amorphous Ga-Zn oxide (Ga:Zn = 1:5), Zn atom (bonded to 4 O at 1.90 to 2.07 Å) (the lower in coupling of 2 such), defect-free, quenched sample 5 by r2SCAN with semicore states (remark: such values missed their lab check; a learned potential made the glass) -> quadrupole coupling C_Q of ⁶⁷Zn 22.8 MHz
amorphous Ga-Zn oxide (Ga:Zn = 1:2), Zn atom (bonded to 4 O; 2.48 Å from the defect) at interstitial H (charge -1; as a hydroxyl; nearest metals Zn at 2.5 Å, Ga at 2.5 Å, Zn at 2.6 Å, Zn at 2.7 Å and Zn at 3.0 Å) by DFT-r2SCAN (remark: such values missed their lab check; a learned potential made the glass; metals trap two of the electrons, and in HSE06 such forms are almost never as stable as charge +1; includes a lasting rearrangement of the glass) -> quadrupole coupling C_Q of ⁶⁷Zn 28.5 MHz, field-gradient asymmetry η 0.33
amorphous 2:1:3 indium-gallium-zinc oxide, Zn atom (bonded to 5 O; 3.50 Å from the defect) at an O vacancy (charge +2; the missing O was bonded to 1 In, 1 Ga and 2 Zn; nearest metals Zn at 2.2 Å, Ga at 2.3 Å, Zn at 2.4 Å, In at 2.6 Å and Zn at 3.4 Å) by HSE06 on r2SCAN geometries (remark: such values missed their lab check; a learned potential made the glass) -> quadrupole coupling C_Q of ⁶⁷Zn 15.7 MHz
amorphous InZnO_x (In/Zn = 1/5), Zn atom (bonded to 5 O; 3.30 Å from the defect) at interstitial H (charge -1; as H on metal; nearest metals Zn at 1.7 Å, Zn at 1.7 Å, Zn at 1.7 Å, Zn at 3.3 Å and Zn at 3.4 Å) by DFT-r2SCAN (remark: such values missed their lab check; a learned potential made the glass; usually not the lowest form at this charge; the sign means little, as η is near 1) -> quadrupole coupling C_Q of ⁶⁷Zn -7.9 MHz, field-gradient asymmetry η 0.95